Simulation summary

compound & symmetry & system & theory & remark & result \\
\hline
reaction Si2* → 2 Si* on Co/Si-terminated CoSi(100) & - & - & RPBE//rev-vdW-DF2 & not checked against measurements & ΔE_rxn (species adsorbed separately) 0.33 eV \\
dissociative ionization channel In(allyl)(g) + e⁻ → In(g) + allyl⁺(g) + 2 e⁻ & - & - & ωB97M-V//ωB97X-D3(BJ) & not checked against measurements; a structure keeps a stray imaginary mode & 0 K thermochemical threshold energy 9.89 eV \\
Si(001)-(2×1) slab with the remaining surface sites passivated by hydrogen & - & band of the antisymmetric Si-H stretch of SiH3 bonded to Ge (2 modes per cell) at the reacting site after the step Si2H6(g) → SiH3* + SiH3* (at neighbouring atoms of two dimers in one row (bare Si and bare Ge)), 2.4 nm² cell & r²SCAN+rVV10 & not checked against measurements; this method's intensities are noisy on Si and Ge, and weak ones by twofold or more; the product may have lower forms & IR band intensity per simulation cell (electric field along the surface normal) 2.9 km/mol \\
free pair of neutral rhodium and tellurium atoms & - & lowest electronic state found, spin-unrestricted & scalar-relativistic Hartree-Fock & unlike r2SCAN's & Nα − Nβ at R = 0.35 Å 5; Nα − Nβ at R = 0.45 Å 3; Nα − Nβ at R = 1.5 Å 3; Nα − Nβ at R = 1.6 Å 3; Nα − Nβ at R = 1.8 Å 3 \\
AlFI2/γ-TiAl(110) (Al-terminated) & - & - & detailed balance with unit sticking on r²SCAN+rVV10//rev-vdW-DF2 & the same calculation in rev-vdW-DF2 missed its lab check on binding energies; some starts fell apart, so it may be short-lived; the slab's lower magnetic state isn't used & log10(kd/s⁻¹) for desorption at 200 °C -8.9; log10(kd/s⁻¹) for desorption at 300 °C -4.3; log10(kd/s⁻¹) for desorption at 400 °C -1.1 \\
B2 TiRh & Pm-3m & r2SCAN structure & r²SCAN + Boltzmann transport with a constant mean free path & not checked against measurements; the lattice has imaginary phonons at 295 K in one or more functionals & three-axis average of the transverse orbital MR at a field-mean free path product of 100 T nm 0.85 %; three-axis average of the transverse orbital MR at a field-mean free path product of 1000 T nm 23 %; orbital Δρ/ρ (B ∥ I, three-axis average, Bℓ = 100 T nm) 0.36 %; orbital Δρ/ρ (B ∥ I, three-axis average, Bℓ = 1000 T nm) 9.4 % \\
adsorbate-free Ru (0001) facet & - & surface Ru atom (bonded to 9 Ru, and to 2 C and Ru of the adsorbate; 0.2 Å above the adsorbate-free surface's top heavy atom; one of 2 alike) beside intact adsorbed tricarbonyl(1,3-cyclohexadiene)ruthenium, coverage 0.99 per nm² & r²SCAN ΔSCF on r²SCAN+rVV10 geometries & its lab check passed, but had no case like this; at best metastable, as a reacted form is lower & binding energy Eb of the ruthenium 3d5/2 level with respect to the Fermi energy after calibration to one experimental line 279.68 eV; Ru 3d5/2 relative binding energy (substrate line set to zero) -0.32 eV; Ru 3d5/2 initial-state shift vs. the substrate line -0.28 eV; Ru 3d5/2 final-state shift vs. the substrate line -0.04 eV \\
ordered Hf0.5Zr0.5O2 & Pc & Ta_Hf center, an ordered alloy, in its lowest form at each charge & DFT (r2SCAN) & not checked against measurements & acceptor ionization energy (0/-1) 4.22 eV; shift per unit pressure of the (0/-1) defect level measured from the valence band edge, ET − EV 16 meV/GPa; pressure coefficient of the energy separation from the (0/-1) level up to the CBM -3 meV/GPa \\
w-AlN:Sc with Sc at 41.7% of cation sites & - & stress-free, one quasi-random Al28Sc20N48 cell, single domain & DFT (r2SCAN) & - & elastic tensor component C11 297 GPa; elastic tensor component C12 148 GPa; elastic tensor component C13 136 GPa; elastic tensor component C33 176 GPa; elastic tensor component C44 101 GPa \\
RuAl (ruthenium aluminide) & Pm-3m & [1-10]-oriented step edge on the (110) face, unreconstructed, one layer high, from the vicinal (5 5 -1) surface with terraces 14.9 Å wide, lowest-energy edge termination in PBEsol at midway chemical potentials, whose least coordinated atom is Al with 7 neighbours, with 0.5 more Al atoms per period than the crystal and its terraces would have & r²SCAN+rVV10 on rescaled PBEsol geometries & this method missed its lab check; not converged with the slab's thickness or the k-mesh & E_step per period (μ halfway between the pure-element limits) 220 meV; step formation energy β per unit length (chemical potentials halfway between the elemental limits) 52.2 meV/Å; ruthenium-rich step-edge formation energy per repeat (μ_Ru at its pure-element value) 570 meV; aluminum-rich step-edge formation energy per repeat (μ_Al at its pure-element value) -130 meV \\
gas-phase oxygen transfer RhCp + N2O → RhOCp + N2 & - & - & ωB97X-D3(BJ) & - & standard entropy of activation at 298 K (p° = 1 bar) on the triplet surface with respect to infinitely separated reactants -132.3 J/(mol K); change in zero-point energy on going from the free reactants to the triplet transition state -5.3 kJ/mol \\
a-InGaZnO (In:Ga:Zn = 1:2:1) & - & O atom (neighbours Ga at 1.84 Å (which has 5 O), Ga at 1.89 Å (5 O), In at 2.13 Å (6 O); 2.68 Å from the defect) at an O vacancy holding two H (charge 0; as two H on metals; the missing O was bonded to 1 Ga and 3 Zn; nearest metals Zn at 1.7 Å, Zn at 1.9 Å, Zn at 1.9 Å, Ga at 2.4 Å and In at 3.5 Å) & LAK ΔSCF on r²SCAN geometries & not checked against measurements; a learned potential made the glass; includes a lasting rearrangement of the glass & ΔBE(O 1s) relative to the O mean in the defect-free film -0.79 eV \\